First-principles data

Within transition-state theory on rev-vdW-DF2//r2SCAN+rVV10 (no better than guessing on published processes), the initial uptake of Mo(CO)6 after the inhibitor benzotriazole (100 Pa; a full layer wherever it stays) on bare Mo(110) versus amorphous SiO2 with 4.1 OH per nm² (precursor at 10 Pa) (remark: this method missed its lab check on sticking probabilities; first steps on ideal surfaces, not a film's selectivity; one patch of a glass that a learned potential made; the slab has a lower form; this approach missed its lab check on selectivity; uptake on Mo(110) is rough; uptake on SiO2 may be too low) is found to have a log10[uptake rate on Mo(110) / uptake rate on SiO2] at 150 °C of 15.4.